DFT results

| formula | symmetry | case | functional | remark | result |
|---|---|---|---|---|---|
| ZrSiO4 | I41/amd, #141 | fluorine-hydrogen pair (F_O–H_i), charge -1, spin 1/2, about C1 symmetry, nucleus: F with 1 Si at 1.96 Å, 1 H at 2.03 Å and 2 Zr at 2.25 to 2.30 Å, part of the defect, 2.3 Å from the atom with the most spin | r²SCAN on HSE06 geometries | - | Voronoi atomic spin population ρ 0.022 electrons |
| α-quartz SiO2(10-10) with 7.6 vicinal silanols per nm² | - | etch step (*O)SiF3 + HF(g) + NH3(g) → *OH + NH3(g) + SiF4(g) (HF breaking the last Si-O back bond, with NH3 as the proton's relay; once the site has reacted with 2 HF), 1.31 nm² surface cell | HSE06-D3(BJ)//r²SCAN+rVV10 | r2SCAN+rVV10 missed its lab check on barriers; a higher saddle may lie on the way | TS energy relative to isolated reactants -0.13 eV; transition-state energy relative to the adsorbed products 0.99 eV |
| gas-phase dissociative electron attachment e⁻ + BMe2(NC4H8) → BMe(NC4H8)⁻ + CH3 | - | ligand: pyrrolidino | PBE0-D3(BJ)//ωB97X-D3(BJ) | not checked against measurements | thermochemical threshold E_th(0 K) 4.51 eV |
| non-crystalline In-Ga oxide of metal composition In:Ga = 1:2 | - | Ga atom (bonded to 4 O at 1.84 to 1.91 Å), defect-free quenched configuration #4 | DFT-r2SCAN | such values missed their lab check; a learned potential made the glass | C_Q (e²qQ/h) of ⁷¹Ga 19.0 MHz; η (EFG) 0.65 |
| zincblende AlAs | F-43m, #216 | aluminum antisite on the arsenic site (AlAs), total magnetic moment 1 μB for q = -1 and 0 μB for q = -2 | HISS + one-dimensional multiphonon theory with HSE06 coupling | other routes probably dominate; depends on where the coupling is taken; such values missed their lab check badly, and real capture can be far faster | direct nonradiative multiphonon electron capture cross section at room temperature, initial charge state -1 4.5e-22 cm² |
| homogeneous gas-phase protolytic reaction between SiBr4 and HN(CH3)2 producing SiBr3N(CH3)2 and HBr | - | - | ωB97X-D3(BJ) | - | length of the first reactant's silicon–bromine bond undergoing reaction 2.18 Å; BO_Mayer(Si–Br) of the reacting bond in reactant 1 1.26; Hirshfeld charge of Si in the first reactant 0.25 e; r(H-N) for the reacting bond of reactant 2 1.01 Å; H–N Mayer bond order in the second reactant (reacting bond) 0.98 |
| short-circuited W(110)/Pca2_1-HfO2(001)/W(110) heterostructure | - | 8 cation planes thick, bcc W strained to fit the film, abrupt single-domain model, polarization counted from cubic fluorite, with 1/2 N added for each outermost cation at its top interface, polarized toward the top interface | TASK on r²SCAN+rVV10 geometries | not checked against measurements | through-thickness electric field in the film (positive along P, negative against it) 1.1 MV/cm |
| cubic BN | - | silicon-vacancy pair (SiB–VB), charge -1, spin 1/2, about Cs symmetry, nucleus: Si with 4 N at 1.62 to 1.74 Å, part of the defect, 3.97 Å from the atom with the most spin | PBEsol on HSE06 geometries | - | Voronoi atomic spin population ρ 0.004 electrons |
| cleavage of hydrogen from surface-bound CHNH2, with CHNH and H both staying adsorbed, on Ni2Al3(10-11) terminated by aluminum | - | - | harmonic transition-state theory on RPBE//rev-vdW-DF2 | - | log10(k_f/s⁻¹) at 200 °C 2.9; log10(k_f/s⁻¹) at 300 °C 4.7; log10(k_f/s⁻¹) at 400 °C 6.0; log10 of the reverse rate coefficient in s⁻¹ per surface site at 300 °C, for unit coverages of the reacting species -1.9 |
| low-density amorphous structure of InGaZnO4 at 4.75 grams per cubic centimetre | - | mean spectrum of 64 random O atoms, non-defective, convolved with a 1 eV broadening function, energies calibrated using the peak observed for ZnO | r²SCAN with a full core hole | such values missed their lab check; a learned potential made the glass | O K-edge absorption onset at a cross section of 0.25 Mb 531.75 eV; intensity-weighted mean energy of the O K-edge absorption (528–548 eV) 538.53 eV; position of the only O K-edge absorption peak 534.8 eV |
| Pd at the bcc Mo Σ19 (116)[1-10] symmetric tilt boundary | - | solute coverage of one atom per 0.61 nm² | DFT-r2SCAN | only its sign was checked against measurements | change in ideal work of separation per segregant atom, Rice-Wang thermodynamic model, segregant remaining at its as-fractured site (negative if embrittling) -0.62 eV; areal change in separation energy caused by the solute, with no solute rearrangement to other sites on the fracture surface -0.16 J/m^2 |
| Mo(110)/a-SiO2/Mo(110) MIM structure with 1.8 added oxygen atoms per nm² | - | O atom (bonded to 1 Si at 1.66 Å and 3 Mo at 2.20 to 2.33 Å; 3.7 Å from the defect's centre; 1.7 Å into the amorphous SiO2 from the electrode's outer plane) at interstitial C (0.3 Å outside the electrode's outer plane) in a stack | r²SCAN ΔSCF | atoms' shifts narrowly missed their lab check; one small model of the interface; the stack has a lower, rebuilt form | O 1s binding energy shift with respect to the same atom without the defect 0.75 eV |
| Co(CH2CHCH2)(CO)3* → Co(CH2CHCH2)(CO)2* + CO* on the (100) face of CoSi, Co/Si-terminated, with 5.1 CH3 nm⁻² preadsorbed | - | surface cell area 1.56 nm² | harmonic transition-state theory on r²SCAN+rVV10//rev-vdW-DF2 | the same calculation in rev-vdW-DF2 missed its lab check on clean surfaces' barriers; the slab's lower magnetic state isn't used; may be too fast, as any rise to the separated fragments isn't counted | log10(k_f/s⁻¹) at 200 °C 6.3; log10(k_f/s⁻¹) at 300 °C 7.5; log10(k_f/s⁻¹) at 400 °C 8.4; base-10 logarithm of the reaction probability per incident gas molecule at 300 °C, if not blocked by the layer -0.8 |
| reaction Ru(C6H6)(chd)* → Ru(C6H6)* + chd* on Ru(10-15) precovered with 5.9 O per nm² | - | 1.69 nm² cell, chd: 1,3-cyclohexadiene | rev-vdW-DF2 | this method missed its lab check on clean surfaces' barriers; the barrier may be far too high, as the path may not begin at the reactant's lowest pose; the layer rearranges into a higher form than its reference, and a lower one may exist; the search may have missed a lower arrangement of the layer; no saddle was found on the path | E_max of the proposed path vs. gas-phase reactant -2.44 eV; change in energy of the proposed path's highest point on going from the clean to the covered surface, both measured from the gas 1.29 eV |
| La2Si2O7 (amorphous) | - | one triplet O2 molecule | transition-state theory on r²SCAN+rVV10 | not checked against measurements; a learned potential made the glass; the search can miss sites where the gas takes an electron or reacts; uncertain by an order of magnitude or more; a real film may be far more permeable; in some cells one of the path's saddles is unconfirmed, so the barrier may be too low, or a lower path may be missing, or the barrier is only a lower bound for its path | log10 permeability in mol/(m s Pa) at 25 °C (dilute-gas limit, median of 5 cells) -46.5; log10 permeability in mol/(m s Pa) at 200 °C (dilute-gas limit, median of 5 cells) -35.2; log10 permeability in mol/(m s Pa) at 400 °C (dilute-gas limit, median of 5 cells) -29.4; log10 permeability in mol/(m s Pa) at 900 °C (dilute-gas limit, median of 5 cells) -23.4 |
| reaction [Sn(NH2OH)(H2O)4]²⁺ + NH2OH ⇌ [Sn(NH2OH)2(H2O)2]²⁺ + 2 H2O in aqueous solution | - | ligand, in any protonation state: hydroxylamine | r²SCAN-D4/SMD//B3LYP-D4 with no outer waters | the same calculation in ωB97M-V/SMD missed its lab check; the method's mean absolute error on like measurements is 10.1 log units | log K for binding at 25 °C 4.7 |
| non-crystalline Ga-Zn oxide of metal composition Ga:Zn = 2:1 | - | O atom (bonded to 2 Ga and 1 Zn; 3.58 Å from the defect) at an O vacancy (charge +2; the missing O was bonded to 2 Ga and 1 Zn; nearest metals Ga at 1.8 Å, Zn at 2.3 Å, Ga at 2.4 Å, Ga at 3.1 Å and Ga at 3.1 Å) | DFT-r2SCAN | such values missed their lab check; a learned potential made the glass | oxygen-17 quadrupolar coupling C_Q 5.66 MHz; η (EFG) 0.11 |
| N(CH3)3 adsorbed on Al-terminated D023-ZrAl3(110) | - | - | optB88-vdW//rev-vdW-DF2 | the same calculation in rev-vdW-DF2 missed its lab check | adsorption energy (negative values indicate binding) -1.20 eV; ΔE_f (vs. CH4(g), NH3(g), H2(g)) 1.42 eV |
| diamond cubic Si | Fd-3m, #227 | gold-chromium pair (Au_Si–Cr_i), spin-3/2 defect with charge 0 in a roughly C_3v configuration | DD-PBE0 on HSE06 geometries | may be spin-contaminated; sensitive to the k-mesh | total spin-up minus spin-down population of the Au atoms -0.16 electrons; total spin-up minus spin-down population of the Cr atoms 3.29 electrons; total spin-up minus spin-down population of the Si atoms -0.12 electrons |
| interstitial H near the interface of Al2O3 on cation-terminated In0.5Ga0.5As(001) | - | 7.3 Å into the In0.5Ga0.5As from interface 1, the upper cation-terminated (001) face of In0.5Ga0.5As against Al2O3, bonded to 1 As at charge +1, bonded to 1 Ga at charge -1 | DFT-HSE06 | one site in one model; one charge is only metastable; this method missed its lab check; includes rebonding | offset ΔQ of the potential energy minima in the configuration coordinate diagram, +1/-1 11.8 amu^½ Å |
| non-crystalline In-Ga oxide of metal composition In:Ga = 2:1 | - | O atom (bonded to 1 In and 2 Ga; to 2 In and 2 Ga without the defect; 3.16 Å from the defect) at two interstitial H from a split H2 (charge 0; as one H on metal and a hydroxyl; the metals nearest to either H are In at 1.7 Å, Ga at 2.5 Å, In at 2.7 Å, In at 2.8 Å and In at 3.0 Å) | LAK on r²SCAN geometries | such values missed their lab check; a learned potential made the glass | oxygen-17 quadrupolar coupling C_Q 4.81 MHz |
| non-crystalline In–Ga–Zn oxide with [In]:[Ga]:[Zn] = 1:2:1 | - | O atom (bonded to 2 Ga and 1 Zn at 1.82 to 1.96 Å), defect-free quenched configuration #8 | HSE06 on r²SCAN geometries | such values missed their lab check; a learned potential made the glass | oxygen-17 quadrupolar coupling C_Q 5.90 MHz |
| ordered Hf0.5Zr0.5O2 | Cmmm, #65 | gold interstitial defect (Au_i) | DFT-HSE06 | a lower state may be missing; spin-orbit coupling matters here, and is left out; the carriers may be the host's own; less sure for a partly filled d or f shell; the host's gap may be too narrow; this method missed its lab check | charge-state transition level (1+/3+) referenced to the VBM 1.84 eV; charge-state transition level (1+/3+) under the CBM 3.52 eV; charge-state transition level (1-/1+) referenced to the VBM 3.84 eV; charge-state transition level (1-/1+) under the CBM 1.52 eV |
| Ni_4 on clean rutile TiO2(110) | - | prior to any reaction with the substrate | DFT-PBEsol | the same calculation in r2SCAN+rVV10 missed its lab check; depends on the slab's thickness | ΔE(upright or heaped − flat-lying) -0.25 eV |